Simulation summary

formula  symmetry  case  theory  remark  result  experiment
tetragonal Hg₂SSe  I-42d  cell parameters taken from Cd₂SSe  r2SCAN  -  mean distance to the nearest neighbour 2.575 Å; mean distance from the Hg site to its 4 nearest neighbours 2.601 Å  -
orthorhombic Ta₄TiZr₃Si₄  Amm2  -  PET-OMAD-S (machine-learned potential)  doubtful: the cell and its end members may not have kept one structure  energy of mixing from ZrTaSi and TiTaSi in the I4/mmm structure 10.54 meV/atom  -
HfTiGe2O8  I-4  -  vdW-DF3-opt1  -  volume 9.9 Å³ per atom  -
CSi11  Pmm2  -  r2SCAN  without LO-TO splitting  highest zone-center phonon 714 cm⁻¹  -
Ga3BP3Sb  Amm2  -  r2SCAN  -  hole mass (harmonic mean over directions) 0.214 m_e  -
rhombohedral NbYb₆O₁₂  R-3  cell parameters taken from Y₆NbO₁₂  MACE-MPA-0 (machine-learned potential)  -  lowest optical phonon at the zone centre (negative if imaginary) 55.34 cm⁻¹  -
cubic CdSr₄  Pm-3m  -  PBEsol  -  volume 50.6 Å³ per atom  -
tetragonal PdMoV₂  P4/mmm  -  PBEsol  -  resistivity times mean free path, ρλ (mean over directions) 7.502 10⁻¹⁶ Ω m²; resistivity times mean free path, ρλ (in the basal plane) 7.423 10⁻¹⁶ Ω m²; resistivity times mean free path, ρλ (along c) 7.666 10⁻¹⁶ Ω m²; Poisson's ratio (Hill average) 0.351; longitudinal speed of sound in a polycrystal 5.925 km/s; transverse speed of sound in a polycrystal 2.842 km/s  -
orthorhombic Ag₂NaCl₃  Immm  -  GAM  -  volume 25.9 Å³ per atom  -
rhombohedral Ga₄CdP₄Se  R3m  uniaxial strain ε = -1% along [0001]  SCAN+rVV10  -  computed band gap 1.52 eV  -
tetragonal PdZr₂Sb₃  P-4m2  -  HSE06  -  formation energy -0.74 eV per atom  -
CuAlS2  P-4m2  -  PET-OMAD-S (machine-learned potential)  -  bulk modulus 89 GPa  CuAlS2 (chalcopyrite, I-42d): bulk modulus = 99 GPa